formula	symmetry	system	functional	remark	bulk modulus [GPa]
AlPd3Au3Pt	C2/c, No. 15	-	r2SCAN meta-GGA	-	181
MnCoZn4	Immm	on the lattice of MnRuZn4	MACE-MPA-0 (machine-learned potential)	-	88
MgZr3As	Pm-3m	-	DFT (PBEsol)	-	92
Ni4PtFe3	C2/m, No. 12	-	PET-OMat-S (machine-learned potential)	-	167
Cu2V	Cmcm, No. 63	-	MACE-MPA-0 (machine-learned potential)	-	140
GaMnV2	Ama2, No. 40	-	MACE-MPA-0 (machine-learned potential)	-	105
C4Cl3CoO4Ge	R3	-	PET-OMAD-S+D3(BJ) (machine-learned potential)	-	8
RbGaP	C2/m	-	DFT (PBEsol)	-	30
Hf5CrN6	C2/m	-	SevenNet-0 (machine-learned potential)	not the ground state	219
NiRuSi	P4/nmm, No. 129	using the PtNiSi cell parameters	DFT (PBEsol)	-	199
Zr2NiAs2	P63/mmc	-	DFT (PBEsol)	-	151
Ag2ZnI4	Aem2	-	GFN1-xTB (tight binding)	-	14
LaGaB2O6	R-3	on the lattice of YGaB2O6	SevenNet-0 (machine-learned potential)	-	178
Sn4LaSr	P2/m, No. 10	-	MACE-MPA-0 (machine-learned potential)	-	42
RhPS	Pmn2_1, No. 31	-	PET-MAD-S 1.6 (machine-learned potential)	-	156
GaZnCu2Te4	Aem2, No. 39	-	DFT (PBEsol)	-	57
HfTa2Sr3O9	P-3m1, No. 164	-	MACE-MPA-0 (machine-learned potential)	-	167
YRu2AsP	I4mm	-	PET-OMat-S (machine-learned potential)	-	140
Al3In2P4Sb	Imm2, No. 44	-	PET-OMat-S (machine-learned potential)	-	64
Mn4LaCaGe4	P4/mmm, No. 123	-	DFT (PBEsol)	-	101
TlRhVLi	F-43m, No. 216	-	PET-OMat-S+D3(BJ) (machine-learned potential)	-	150
Ga5NAs3Sb	R3m	-	PET-OMat-S (machine-learned potential)	-	59
Pb2CaBr6	R-3m, No. 166	-	rVV10	-	18
YCsS2	P6_3/mmc, No. 194	-	r2SCAN meta-GGA	-	45
LiCu2Sc3	P4/mmm, No. 123	using the Sc3Cu2Zn cell parameters	HSE06 hybrid DFT	-	69
RhTi	Pmma, No. 51	-	DFT (PBEsol)	-	208
Ru3Al2NiPt4	Amm2, No. 38	-	MACE-MPA-0 (machine-learned potential)	-	230
Ta5Zr3N6	C2/m, No. 12	-	PET-OMat-S (machine-learned potential)	-	246
ScBa3O	Pm-3m, No. 221	-	MACE-MPA-0 (machine-learned potential)	-	23
C3H9Br2IO	C2/c, No. 15	-	MACE-MPA-0 (machine-learned potential)	-	10
Fe2NiB3	R32	on the lattice of Fe2RuB3	PET-OMat-S (machine-learned potential)	-	176
In2Ag6Cu3	C2/m, No. 12	using the Au3Ag6In2 cell parameters	r2SCAN meta-GGA	-	60